Computed values

formula  space group  case  functional  remark  result
AgCuZnGeTe4  I-4  -  PET-OMAD-S (machine-learned potential)  -  formation energy from the elements -0.11 eV per atom
NbMoIr2Co4  Amm2, #38  -  r2SCAN  -  average DOS within approximately ±0.2 eV of the Fermi level 0.462 states/eV per atom; DOS spin polarization near EF -7.46 %; modulus of rigidity (Hill average) 135.6 GPa; E_VRH 345.2 GPa; maximum local spin moment 1.265 μ_B; Hill-averaged Poisson ratio 0.273
RuAl2  Pnma, #62  -  PBEsol  -  bulk modulus B 173 GPa
AgGaSe2  Cm  -  PBEsol  -  average DOS within approximately ±0.4 eV of the Fermi level 0.216 states/eV per atom; total-energy difference E − E(ordered I-42d) 116.8 meV per atom
hexagonal WSi2  P6222  +2% uniaxial strain along [0001], other dimensions held  HSE06  -  calculated smallest valence-to-conduction band gap at the same k-point 1.122 eV; median optical excitation energy 3.850 eV
Mg3Hg4Se7  R3m, #160  R3m chemical order, 14% hetero-pairs  r2SCAN  -  formation energy from the elements -0.77 eV per atom
CuAu5Ga2Bi2  P3m1, #156  -  PET-OMat-S (machine-learned potential)  without LO-TO splitting  highest phonon wavenumber at q = 0 (without LO–TO splitting) 183 cm⁻¹
BTe  Fmm2, #42  [010], [100] shear strain component = +3.38%  GLLB-SC  -  calculated smallest valence-to-conduction band gap at the same k-point 2.996 eV
Mo2Ag2NiAl3  P4mm, #99  -  HSE06  -  magnetization M 0.23 μB/atom
K2LaNb5O15  P4/mbm  -2.4% biaxial strain in the (001) plane  PBEsol  doubtful: two programs disagree under PBEsol  harmonic average of the effective mass of holes over crystal directions 3.287 m_e
YIn3C3  P63/mmc  -  PET-OMat-S (machine-learned potential)  -  second-order elastic constant C44 62.66 GPa; Hill-averaged Poisson ratio 0.234; aggregate compressional wave velocity VP 5.426 km s⁻¹; vt (polycrystal) 3.199 km s⁻¹; elastic Debye temperature θD 413.4 K
Al7PSb6  I-4m2  +1% uniaxial strain along [100]  N12  -  volume 27.3 Å³ per atom